Computed values

Calculations on Bi2LiRbSe4 in Cmcm, orthorhombic with r2SCAN+rVV10 yield a nearest neighbours (Li–Se) of 2.47 Å, a nearest neighbours (Bi–Se) of 2.91 Å and a nearest neighbours (Rb–Se) of 3.34 Å. Calculations on Ga4Ag8Mg in C2/m, monoclinic with r2SCAN yield a nearest neighbours (Ga–Ga) of 2.79 Å, a nearest neighbours (Ag–Ga) of 2.83 Å, a nearest neighbours (Mg–Ag) of 2.83 Å and a nearest neighbours (Ag–Ag) of 2.84 Å. With r2SCAN+U, we obtain for Pb2MnB2O6 in C2/m, monoclinic a nearest neighbours (B–O) of 1.37 Å, a nearest neighbours (Mn–O) of 2.15 Å and a nearest neighbours (Pb–O) of 2.59 Å. With r2SCAN, we obtain for Ag5Mg4Sr in P4/mmm, tetragonal a nearest neighbours (Mg–Ag) of 2.83 Å and a nearest neighbours (Sr–Ag) of 3.35 Å. With r2SCAN, we obtain for ordered LaGa1.5Al1.5 in P-6m2, hexagonal a nearest neighbours (Al–Al) of 2.74 Å, a nearest neighbours (Ga–Al) of 2.75 Å, a nearest neighbours (La–Ga) of 3.20 Å and a nearest neighbours (La–Al) of 3.21 Å. Calculations on Pt2Ru in Immm, orthorhombic with r2SCAN yield a nearest neighbours (Pt–Pt) of 2.71 Å and a nearest neighbours (Ru–Pt) of 2.74 Å. With r2SCAN, we obtain for AgMg3Ba4 in P4/mmm, tetragonal a nearest neighbours (Ba–Ag) of 3.60 Å and a nearest neighbours (Ba–Mg) of 3.76 Å. With r2SCAN, we obtain for CuPdRhZr in Pmmm, orthorhombic a nearest neighbours (Pd–Cu) of 2.69 Å and a nearest neighbours (Zr–Rh) of 2.69 Å. Calculations on Mn2Y2C3 in C2/m, monoclinic with r2SCAN yield a nearest neighbours (Mn–C) of 1.87 Å and a nearest neighbours (Y–C) of 2.46 Å. Calculations on BiRbCs2F6 in Fm-3m, cubic with r2SCAN yield a nearest neighbours (Bi–F) of 2.25 Å, a nearest neighbours (Rb–F) of 2.65 Å and a nearest neighbours (Cs–F) of 3.47 Å. With r2SCAN, we obtain for AlMg11Y in C2/m, monoclinic a nearest neighbours (Mg–Al) of 2.89 Å, a nearest neighbours (Mg–Mg) of 2.89 Å and a nearest neighbours (Y–Mg) of 3.56 Å. Calculations on CrV6Si in Pm-3, cubic with r2SCAN yield a nearest neighbours (V–V) of 2.32 Å, a nearest neighbours (V–Cr) of 2.62 Å and a nearest neighbours (V–Si) of 2.63 Å. Calculations on Fe2MgBr8 in C2/m, monoclinic with r2SCAN+U+rVV10 yield a nearest neighbours (Fe–Br) of 2.29 Å and a nearest neighbours (Mg–Br) of 2.66 Å. Calculations on SnAu3La2Ge4 in P-4m2, tetragonal with r2SCAN yield a nearest neighbours (Au–Ge) of 2.49 Å, a nearest neighbours (Sn–Ge) of 2.73 Å and a nearest neighbours (La–Ge) of 3.36 Å. With r2SCAN, we obtain for CeTh2O6 in P-3m1 a nearest neighbours (Ce–O) of 2.35 Å and a nearest neighbours (Th–O) of 2.40 Å. Calculations on Cr2CuBa2F14 in C2/c, monoclinic with r2SCAN+U yield a nearest neighbours (Cr–F) of 1.76 Å, a nearest neighbours (Cu–F) of 1.83 Å and a nearest neighbours (Ba–F) of 2.58 Å.